Relaxed structures from a DFT study of interstitial H at the perfect screw dislocation in ZnTe (F-43m)

They can include metastable forms and reference structures, such as a clean host or a free molecule. Learned potentials proposed many of the starting structures, and made any amorphous part.

The defect in the dipole's cell (HTe288Zn288, charge -1), relaxed in r2SCAN:
577
Lattice="22.9788 -21.1906 2.1604 22.2197 21.1906 -2.162 0 0 17.2967" pbc="T T T"
Zn 32.451 11.051 -1.016
Te 14.899 10.081 -0.862
Te 29.93 10.23 -0.793
Zn 14.915 7.435 -0.749
Zn 17.399 10.964 -0.683
Te 17.395 13.607 -0.671
Zn 27.396 14.599 -0.659
Te 19.938 6.574 -0.559
Te 27.445 6.663 -0.587
Te 22.418 10.136 -0.592
Zn 24.91 11.046 -0.622
Te 24.903 13.696 -0.569
Zn 19.881 14.516 -0.556
Zn 22.427 7.487 -0.525
Zn 19.965 3.926 -0.374
Zn 27.478 4.013 -0.392
Te 19.86 17.16 -0.407
Zn 22.334 18.08 -0.37
Te 24.991 3.102 -0.314
Te 22.246 20.723 -0.088
Zn 25.057 0.462 0.012
Te 15.209 -0.556 0.149
Zn 36.268 0.278 0.142
Zn 17.654 0.374 0.052
Zn 32.197 0.631 0.176
Zn 22.704 -3.114 0.331
Te 6.111 3.157 0.342
Te 27.706 -3.977 0.435
Zn 30.206 -3.098 0.509
Zn 38.75 3.86 0.513
Zn 15.232 -3.172 0.558
Zn 8.56 4.105 0.64
Te 36.263 2.959 0.771
Te 8.6 6.725 0.765
Te 32.833 -7.49 0.863
Zn 12.747 -6.668 0.968
Te 12.743 -4.036 0.971
Zn 33.729 7.5 1.004
Te 11.122 10.146 1.028
Zn 11.133 7.5 1.131
Te 33.72 10.155 1.103
Zn 35.359 -6.667 1.171
Te 35.362 -4.046 1.184
Te 10.225 -7.486 1.255
Te 31.196 6.746 1.344
Zn 13.641 10.98 1.268
Te 13.692 2.946 1.414
Zn 28.671 11.094 1.398
Zn 31.24 4.117 1.466
Te 16.169 6.531 1.453
Te 18.659 10.087 1.495
Te 26.177 10.186 1.529
Te 28.671 13.743 1.474
Zn 16.134 14.486 1.482
Zn 37.842 -3.156 1.599
Zn 7.664 -3.082 1.55
Zn 16.18 3.869 1.638
Te 23.695 6.625 1.646
Zn 18.664 7.437 1.579
Zn 26.185 7.536 1.575
Zn 21.151 10.998 1.565
Te 21.145 13.646 1.602
Zn 23.632 14.557 1.609
Te 5.152 -3.938 1.671
H 31.927 0.976 1.738
Te 28.771 3.113 1.746
Te 21.245 3.055 1.823
Zn 23.724 3.976 1.824
Te 23.605 17.207 1.767
Te 7.422 -0.412 1.974
Te 37.852 -0.555 2.063
Zn 28.758 0.449 2.122
Zn 40.277 0.375 2.077
Zn 2.477 0.472 2.079
Te 18.907 -0.513 2.239
Te 26.287 -0.436 2.209
Zn 13.82 0.315 2.209
Zn 21.363 0.419 2.177
Zn 9.684 0.697 2.447
Te 21.619 -18.135 2.465
Zn 24.087 -17.205 2.452
Te 23.969 -3.99 2.518
Zn 18.969 -3.154 2.533
Zn 4.843 4.044 2.518
Te 24.067 -14.561 2.635
Zn 26.454 -3.069 2.556
Te 40.087 3.004 2.601
Zn 19.03 -13.756 2.715
Zn 26.55 -13.642 2.696
Zn 21.52 -10.194 2.724
Te 21.515 -7.546 2.693
Zn 24.004 -6.635 2.677
Te 16.494 -4.065 2.712
Te 16.541 -14.66 2.849
Te 19.031 -11.103 2.802
Te 26.553 -10.998 2.751
Te 29.053 -7.449 2.804
Zn 16.507 -6.703 2.826
Te 31.577 -3.911 2.761
Te 9.871 3.257 2.833
Zn 29.049 -10.091 2.883
Zn 14.014 -10.206 3.033
Zn 31.567 -6.556 2.967
Zn 35.058 3.962 3.027
Te 14.007 -7.562 3.095
Te 35.012 6.618 3.117
Zn 11.502 -3.088 3.166
Te 34.389 -0.567 3.216
Zn 34.118 -3.127 3.326
Te 12.398 6.581 3.35
Zn 32.453 11.053 3.307
Te 36.615 -7.574 3.372
Te 11.645 -0.496 3.436
Zn 32.261 0.786 3.367
Zn 8.964 -6.576 3.465
Zn 12.445 3.93 3.463
Zn 29.933 7.584 3.535
Te 14.899 10.081 3.464
Te 29.933 10.227 3.536
Te 8.973 -3.917 3.639
Te 32.51 3.363 3.639
Zn 14.915 7.435 3.575
Zn 17.399 10.963 3.641
Te 27.451 6.662 3.728
Te 22.418 10.138 3.73
Zn 24.91 11.046 3.7
Te 17.396 13.606 3.655
Zn 27.395 14.6 3.665
Te 39.106 -4.071 3.767
Te 19.937 6.575 3.764
Zn 22.427 7.489 3.795
Te 24.902 13.697 3.755
Zn 19.881 14.516 3.768
Zn 41.574 -3.15 3.931
Zn 3.868 -3.072 3.875
Te 17.485 3.002 3.864
Zn 19.964 3.927 3.948
Zn 27.486 4.009 3.869
Te 19.86 17.161 3.92
Te 24.998 3.105 4.003
Zn 22.335 18.081 3.956
Te 41.528 -0.509 4.226
Te 3.733 -0.426 4.204
Zn 6.167 0.542 4.192
Te 22.249 20.724 4.242
Te 30.09 -0.373 4.327
Zn 43.975 0.424 4.271
Zn 25.071 0.467 4.341
Te 22.613 -0.467 4.37
Zn 36.484 0.311 4.41
Zn 17.653 0.375 4.377
Te 15.209 -0.555 4.474
Te 25.359 -18.083 4.589
Zn 20.335 -17.258 4.665
Te 20.233 -4.027 4.708
Zn 22.712 -3.108 4.656
Te 6.111 3.158 4.666
Zn 22.799 -13.693 4.81
Te 27.766 -3.921 4.751
Zn 30.276 -3.009 4.826
Zn 38.788 3.876 4.835
Te 20.315 -14.609 4.851
Te 27.818 -14.509 4.86
Te 22.797 -11.046 4.881
Zn 25.287 -10.131 4.903
Te 25.287 -7.483 4.851
Zn 20.259 -6.672 4.853
Zn 27.784 -6.569 4.932
Zn 15.233 -3.171 4.883
Zn 15.299 -13.738 5.05
Zn 17.778 -10.218 4.982
Te 17.771 -7.574 4.977
Zn 8.56 4.105 4.965
Zn 30.304 -13.602 5.062
Te 30.314 -10.967 5.071
Te 36.311 2.963 5.076
Te 8.6 6.726 5.089
Te 15.281 -11.089 5.163
Te 32.832 -7.485 5.184
Zn 32.833 -10.13 5.303
Zn 12.748 -6.666 5.293
Te 12.743 -4.034 5.296
Zn 33.735 7.505 5.331
Te 11.121 10.147 5.351
Te 33.719 10.157 5.43
Zn 35.362 -6.686 5.509
Te 35.365 -4.067 5.526
Zn 11.133 7.5 5.454
Te 10.226 -7.485 5.58
Zn 13.642 10.974 5.598
Te 13.69 2.946 5.737
Te 31.198 6.746 5.687
Zn 28.67 11.095 5.721
Zn 31.18 4.118 5.812
Te 16.168 6.532 5.777
Te 18.659 10.087 5.82
Te 28.671 13.744 5.798
Zn 16.137 14.478 5.811
Zn 37.845 -3.18 5.926
Zn 7.662 -3.082 5.875
Zn 18.663 7.437 5.902
Zn 26.186 7.532 5.89
Te 26.178 10.184 5.85
Zn 21.15 10.998 5.889
Te 21.144 13.647 5.927
Zn 23.632 14.557 5.933
Te 5.151 -3.937 5.996
Zn 16.177 3.871 5.961
Te 23.694 6.627 5.967
Te 21.246 3.058 6.143
Te 28.728 3.162 6.072
Zn 23.725 3.981 6.137
Te 23.605 17.207 6.092
Te 7.419 -0.412 6.298
Te 37.87 -0.576 6.422
Zn 40.292 0.375 6.428
Zn 2.48 0.474 6.406
Zn 28.818 0.532 6.432
Te 26.357 -0.418 6.522
Zn 13.816 0.316 6.532
Zn 21.363 0.422 6.5
Te 18.908 -0.512 6.563
Te 21.625 -18.13 6.789
Zn 24.092 -17.201 6.776
Te 23.991 -3.976 6.839
Zn 9.68 0.698 6.772
Zn 4.843 4.046 6.843
Zn 18.97 -3.152 6.857
Zn 26.481 -3.06 6.87
Te 40.098 3.003 6.931
Te 24.071 -14.556 6.959
Zn 19.043 -13.746 7.04
Zn 26.553 -13.637 7.02
Zn 21.53 -10.185 7.048
Te 21.527 -7.537 7.016
Zn 24.016 -6.623 6.998
Te 16.495 -4.063 7.036
Te 19.04 -11.094 7.127
Te 26.556 -10.992 7.074
Te 29.057 -7.439 7.126
Te 31.581 -3.9 7.093
Te 16.554 -14.649 7.172
Zn 29.051 -10.083 7.206
Zn 16.508 -6.702 7.151
Te 9.87 3.257 7.157
Zn 31.571 -6.552 7.291
Zn 35.058 3.921 7.333
Zn 14.016 -10.204 7.358
Te 14.008 -7.561 7.42
Te 34.297 -0.511 7.41
Te 34.998 6.581 7.437
Zn 11.501 -3.087 7.49
Zn 34.11 -3.096 7.639
Zn 32.452 11.054 7.634
Te 36.618 -7.581 7.707
Te 12.398 6.581 7.674
Zn 8.964 -6.577 7.789
Te 11.641 -0.495 7.76
Zn 12.445 3.93 7.787
Te 14.899 10.08 7.793
Te 32.481 3.253 7.937
Zn 14.915 7.434 7.902
Zn 29.926 7.592 7.868
Te 29.931 10.231 7.863
Te 8.972 -3.917 7.963
Zn 17.4 10.96 7.968
Zn 24.91 11.045 8.021
Te 17.396 13.602 7.984
Zn 27.395 14.6 7.989
Te 39.105 -4.079 8.099
Te 19.936 6.576 8.087
Te 27.441 6.676 8.058
Zn 22.425 7.489 8.117
Te 22.418 10.138 8.053
Te 24.903 13.695 8.077
Zn 19.881 14.513 8.095
Zn 3.867 -3.072 8.2
Te 17.483 3.002 8.185
Zn 27.455 4.031 8.218
Te 19.858 17.157 8.248
Zn 41.574 -3.157 8.259
Zn 32.291 0.69 8.284
Te 24.983 3.106 8.325
Zn 19.961 3.929 8.267
Zn 22.332 18.078 8.282
Te 3.731 -0.426 8.531
Zn 6.165 0.542 8.518
Te 41.532 -0.516 8.569
Zn 43.977 0.422 8.603
Zn 25.091 0.468 8.645
Te 22.243 20.72 8.575
Te 22.627 -0.465 8.683
Te 30.015 -0.415 8.704
Zn 36.422 0.307 8.676
Zn 17.647 0.375 8.696
Te 15.204 -0.556 8.796
Te 25.36 -18.082 8.915
Zn 20.346 -17.258 8.992
Te 20.238 -4.027 9.029
Zn 22.718 -3.107 8.975
Te 6.11 3.158 8.991
Zn 22.801 -13.693 9.135
Te 27.757 -3.932 9.082
Te 20.319 -14.609 9.177
Te 27.819 -14.507 9.184
Te 22.797 -11.046 9.206
Zn 25.287 -10.133 9.228
Te 25.284 -7.486 9.177
Zn 20.26 -6.673 9.175
Zn 15.231 -3.172 9.206
Zn 30.275 -3.072 9.184
Zn 38.779 3.867 9.157
Zn 17.774 -10.224 9.306
Te 17.771 -7.578 9.3
Zn 27.781 -6.581 9.259
Zn 8.559 4.105 9.289
Zn 15.29 -13.756 9.373
Zn 30.304 -13.599 9.386
Te 30.314 -10.963 9.394
Te 36.295 2.951 9.399
Te 8.6 6.726 9.412
Te 15.275 -11.103 9.486
Te 32.83 -7.482 9.508
Zn 32.834 -10.129 9.626
Zn 12.747 -6.666 9.617
Te 12.741 -4.035 9.62
Zn 33.732 7.489 9.654
Te 11.121 10.146 9.673
Zn 35.354 -6.667 9.828
Te 35.35 -4.042 9.841
Zn 11.133 7.5 9.778
Te 33.716 10.144 9.751
Te 10.225 -7.485 9.905
Zn 13.637 10.986 9.92
Te 31.197 6.721 10.002
Zn 28.667 11.098 10.048
Te 13.692 2.946 10.062
Zn 31.168 4.093 10.12
Te 16.17 6.529 10.102
Te 18.661 10.084 10.145
Te 28.67 13.745 10.123
Zn 16.131 14.484 10.133
Zn 7.664 -3.082 10.199
Zn 18.665 7.435 10.228
Zn 26.175 7.542 10.221
Te 26.174 10.19 10.176
Zn 21.152 10.995 10.214
Te 5.152 -3.938 10.319
Zn 37.837 -3.174 10.251
Zn 16.18 3.868 10.287
Te 23.688 6.628 10.291
Te 21.147 13.643 10.251
Zn 23.634 14.554 10.257
Te 28.71 3.155 10.399
Te 23.608 17.203 10.415
Te 21.236 3.056 10.464
Zn 23.712 3.982 10.463
Te 7.423 -0.412 10.621
Te 37.816 -0.566 10.715
Zn 40.253 0.369 10.749
Zn 2.474 0.471 10.734
Zn 21.354 0.419 10.806
Zn 28.766 0.532 10.814
Te 18.901 -0.515 10.878
Te 26.321 -0.427 10.852
Zn 13.818 0.315 10.857
Te 21.625 -18.133 11.118
Zn 24.092 -17.203 11.103
Zn 9.684 0.698 11.094
Te 23.983 -3.982 11.164
Zn 18.967 -3.156 11.176
Zn 26.472 -3.069 11.203
Zn 4.842 4.042 11.168
Te 24.07 -14.558 11.285
Zn 26.552 -13.64 11.345
Te 21.522 -7.541 11.34
Zn 24.012 -6.629 11.324
Te 40.081 2.998 11.258
Zn 19.037 -13.752 11.364
Te 26.554 -10.996 11.4
Zn 21.525 -10.19 11.372
Te 16.492 -4.067 11.358
Te 31.576 -3.916 11.437
Te 16.546 -14.658 11.496
Te 19.035 -11.1 11.451
Zn 29.05 -10.089 11.532
Te 29.053 -7.445 11.454
Zn 16.505 -6.706 11.473
Te 9.871 3.257 11.48
Zn 31.569 -6.568 11.622
Zn 14.012 -10.212 11.681
Te 14.005 -7.568 11.743
Zn 35.038 3.915 11.672
Zn 11.501 -3.087 11.815
Te 34.254 -0.501 11.758
Te 34.991 6.576 11.764
Te 36.608 -7.566 12.029
Zn 34.104 -3.093 11.972
Te 12.399 6.581 11.998
Zn 32.45 11.047 11.957
Zn 8.963 -6.577 12.114
Te 11.643 -0.495 12.086
Zn 12.446 3.93 12.111
Te 14.899 10.081 12.111
Zn 14.915 7.434 12.224
Zn 29.925 7.58 12.188
Te 29.93 10.222 12.182
Te 8.972 -3.917 12.288
Te 32.461 3.258 12.26
Zn 17.4 10.963 12.29
Te 17.396 13.605 12.303
Zn 27.394 14.601 12.314
Te 39.095 -4.074 12.422
Te 19.937 6.573 12.414
Te 27.435 6.677 12.381
Zn 22.426 7.486 12.447
Te 22.418 10.135 12.38
Zn 24.909 11.045 12.351
Te 24.903 13.695 12.404
Zn 19.882 14.513 12.416
Zn 3.869 -3.073 12.523
Te 17.485 2.999 12.512
Zn 41.564 -3.155 12.582
Te 24.968 3.105 12.646
Zn 19.964 3.925 12.598
Zn 27.44 4.035 12.552
Te 19.861 17.157 12.565
Zn 22.334 18.076 12.602
Zn 32.265 0.703 12.678
Zn 6.17 0.542 12.84
Te 41.495 -0.517 12.894
Te 3.737 -0.427 12.853
Zn 43.948 0.416 12.927
Te 22.249 20.72 12.885
Te 22.587 -0.475 12.999
Te 29.992 -0.427 13.029
Zn 36.412 0.311 12.997
Zn 17.652 0.373 13.021
Zn 25.036 0.467 12.961
Te 15.208 -0.558 13.12
Te 25.358 -18.085 13.241
Zn 20.332 -17.264 13.317
Zn 22.703 -3.115 13.298
Te 6.112 3.157 13.315
Te 20.225 -4.034 13.352
Te 27.746 -3.939 13.412
Te 20.311 -14.615 13.501
Te 27.818 -14.511 13.508
Zn 22.795 -13.699 13.459
Te 22.792 -11.052 13.53
Te 25.278 -7.492 13.502
Zn 20.252 -6.679 13.499
Zn 15.231 -3.174 13.53
Zn 30.264 -3.087 13.528
Zn 38.754 3.861 13.487
Zn 17.769 -10.23 13.63
Zn 25.282 -10.139 13.553
Te 17.764 -7.584 13.624
Zn 27.775 -6.589 13.588
Zn 8.561 4.104 13.613
Zn 15.283 -13.762 13.699
Zn 30.304 -13.604 13.71
Te 30.313 -10.969 13.718
Te 36.273 2.947 13.735
Te 8.6 6.725 13.737
Te 15.27 -11.109 13.811
Te 32.829 -7.493 13.834
Zn 12.746 -6.67 13.941
Te 12.741 -4.038 13.944
Zn 32.834 -10.137 13.951
Zn 33.724 7.485 13.986
Te 11.122 10.145 13.999
Zn 11.133 7.499 14.103
Te 33.714 10.141 14.076
Te 10.225 -7.491 14.228
Zn 35.345 -6.652 14.155
Te 35.333 -4.025 14.178
Zn 13.64 10.981 14.239
Te 31.189 6.722 14.324
Te 13.692 2.945 14.386
Te 16.169 6.53 14.425
Zn 28.668 11.096 14.368
Te 28.67 13.744 14.445
Zn 7.664 -3.082 14.523
Zn 31.159 4.093 14.47
Te 18.66 10.085 14.468
Te 26.176 10.185 14.503
Zn 21.151 10.996 14.539
Zn 16.134 14.489 14.454
Te 5.152 -3.937 14.644
Zn 37.827 -3.159 14.572
Zn 16.18 3.868 14.611
Te 23.692 6.624 14.619
Zn 18.665 7.435 14.552
Zn 26.181 7.534 14.555
Te 21.146 13.645 14.575
Zn 23.633 14.556 14.582
Te 28.693 3.152 14.715
Te 23.606 17.205 14.739
Te 21.244 3.054 14.796
Zn 23.723 3.977 14.801
Te 7.424 -0.412 14.946
Te 37.747 -0.573 15.067
Zn 21.356 0.417 15.143
Zn 40.188 0.352 15.077
Zn 2.479 0.471 15.052
Zn 28.685 0.524 15.092
Te 18.902 -0.516 15.208
Te 26.253 -0.439 15.153
Zn 13.821 0.314 15.181
Te 21.614 -18.138 15.443
Zn 24.083 -17.209 15.427
Zn 9.686 0.697 15.419
Te 23.963 -3.993 15.486
Zn 18.966 -3.157 15.503
Zn 26.448 -3.077 15.526
Zn 4.842 4.043 15.491
Te 24.064 -14.565 15.609
Zn 24.001 -6.638 15.647
Te 40.065 2.99 15.583
Zn 19.029 -13.758 15.689
Zn 26.548 -13.646 15.669
Te 26.55 -11.003 15.723
Zn 21.518 -10.197 15.696
Te 21.512 -7.549 15.664
Te 16.49 -4.069 15.683
Te 16.538 -14.663 15.823
Te 19.029 -11.106 15.775
Te 29.049 -7.455 15.779
Zn 16.503 -6.708 15.798
Te 31.577 -3.933 15.759
Te 9.872 3.257 15.805
Zn 29.046 -10.097 15.855
Zn 31.566 -6.577 15.947
Zn 14.009 -10.215 16.007
Zn 34.956 3.896 16.023
Te 14.004 -7.57 16.067
Zn 11.502 -3.088 16.138
Te 34.985 6.566 16.091
Te 34.112 -0.448 16.18
Te 36.615 -7.572 16.341
Zn 34.099 -3.039 16.312
Te 12.399 6.581 16.322
Zn 8.964 -6.577 16.437
Te 11.645 -0.496 16.408
Zn 12.446 3.93 16.436
Zn 29.925 7.59 16.509
Te 8.973 -3.918 16.611
Te 32.427 3.183 16.559
Te 39.101 -4.069 16.738
Zn 3.868 -3.072 16.848
Te 17.486 3 16.837
Zn 41.571 -3.155 16.902
Te 29.849 -0.504 17.244
Te 41.521 -0.514 17.185
Te 3.735 -0.426 17.176
Zn 43.968 0.42 17.235
Zn 6.169 0.542 17.165
Te 22.599 -0.473 17.335
Te 25.359 -18.085 17.563
Zn 20.317 -17.273 17.642
Te 20.226 -4.034 17.678
Te 20.305 -14.622 17.825
Te 27.818 -14.51 17.832
Zn 22.788 -13.707 17.782
Te 25.262 -7.509 17.825
Zn 20.251 -6.679 17.825
Te 22.785 -11.06 17.854
Zn 25.274 -10.152 17.877
Te 17.764 -7.584 17.949
Zn 27.757 -6.614 17.911
Zn 15.272 -13.767 18.025
Zn 30.304 -13.603 18.034
Te 30.314 -10.968 18.043
Zn 17.766 -10.231 17.955
Te 15.268 -11.111 18.135
Zn 32.834 -10.134 18.277
